free-standing (-101) slab of monoclinic (P21/c) HfO2 with 8 cation layers, H2O uptake: 5 per 35 Å² per face
functional: r²SCAN+rVV10
remark: not checked against measurements; some molecules are loosely bound and turn easily; sensitive to the arrangement of H; the k-mesh can miss a band edge
ionisation energy (mean of both faces): 5.97 eV
electron affinity (mean of both faces): 1.33 eV

isolated slab with 8 metal-atom layers built from bulk P42/nmc Hf0.5Zr0.5O2 in the (112) orientation, planes indexed in a 3.6 × 3.6 × 5.2 Å lattice, alternating hafnium and zirconium planes, NH replacing oxygen at 1 site(s) per 37 Å² on each face
functional: r²SCAN+rVV10
remark: not checked against measurements; it may have no barrier to the lower form; sensitive to the arrangement of H; only metastable; the k-mesh can miss a band edge
ionisation energy (mean of both faces): 5.95 eV
electron affinity (mean of both faces): 1.81 eV
calculated band gap (counting any surface states): 4.14 eV

isolated ZnO(0001) slab of 10 cation planes built from the P6_3mc wurtzite phase, (2×2) surface cell, OH⁻ on the positive face and H⁺ on the negative face, 2 of each added per 36 Å²
functional: one-shot HSE06 on r²SCAN+rVV10 orbitals and geometries
remark: this method missed its lab check; sensitive to the arrangement of H; the k-mesh can miss a band edge
ionisation energy (from the bulk band edge, polarization's positive face): 5.61 eV
ionisation energy (from the bulk band edge, polarization's negative face): 5.68 eV

freestanding (100)-oriented Hf0.5Zr0.5O2 thin film 6 cation layers thick, cut from the ferroelectric orthorhombic Pca2_1 phase, c as polar axis, alternating Hf and Zr planes, 1×2 cell, no passivation, 1 Ca for Hf with 1 O vacancy per cell of 51 Å², dopants in the top cation layer at the face lower in vacuum level before doping
functional: one-shot HSE06 on r²SCAN+rVV10 orbitals and geometries
remark: not checked against measurements; the k-mesh can miss a band edge
ionisation energy (face with the higher vacuum level before doping): 8.36 eV
ionisation energy (face with the lower vacuum level before doping): 7.48 eV
electron affinity (face with the higher vacuum level before doping): 3.13 eV
electron affinity (face with the lower vacuum level before doping): 2.26 eV
calculated band gap (counting any surface states): 5.23 eV

a free-standing (0001) film of 6 cation layers cut from hexagonal (P-3m1) La2O3, indexed on a 3.9 × 3.9 × 6.1 Å cell, 2×2 cell, bare, doped with 2 Sr for La and 1 O vacancy per 53 Å² cell, dopants in the second cation layer
functional: r²SCAN+rVV10
remark: not checked against measurements; the k-mesh can miss a band edge
ionisation energy (face near the dopants): 5.65 eV
ionisation energy (far face): 5.46 eV
electron affinity (face near the dopants): 2.01 eV
electron affinity (far face): 1.83 eV
calculated band gap (counting any surface states): 3.63 eV

a free-standing (-111) film of 6 cation layers cut from monoclinic (P21/c) Hf0.5Zr0.5O2, Hf and Zr in alternate planes, bare, doped with 1 Y for Hf and 1 interstitial H per 44 Å² cell, dopants in the middle layers
functional: one-shot HSE06 on r²SCAN+rVV10 orbitals and geometries
remark: not checked against measurements; the k-mesh can miss a band edge
ionisation energy (face with the higher vacuum level): 7.62 eV
ionisation energy (face with the lower vacuum level): 7.46 eV
electron affinity (face with the higher vacuum level): 2.45 eV
electron affinity (face with the lower vacuum level): 2.29 eV
calculated band gap (counting any surface states): 5.17 eV

unsupported (100) nanosheet comprising 6 cationic layers of antipolar Pbca-ZrO2, 10.1 × 5.3 × 5.1 Å cell setting, -3% equibiaxial strain, adsorbate-free
functional: HSE06 on r²SCAN+rVV10 geometries
remark: not checked against measurements; it may have no barrier to the lower form; only metastable; the k-mesh can miss a band edge
ionisation energy (face with the higher vacuum level): 8.39 eV
ionisation energy (face with the lower vacuum level): 8.35 eV
electron affinity (face with the higher vacuum level): 3.42 eV
electron affinity (face with the lower vacuum level): 3.38 eV

isolated slab of 6 cation layers cleaved from bulk rutile SnO2 (P42/mnm) along the (100) plane, oxygen added in peroxide form, 1 O per side in a 30 Å² (2×1) cell
functional: one-shot HSE06 on r²SCAN+rVV10 orbitals and geometries
remark: not checked against measurements; the k-mesh can miss a band edge
ionisation energy (mean of both faces): 8.98 eV
electron affinity (mean of both faces): 6.83 eV
calculated band gap (counting any surface states): 2.15 eV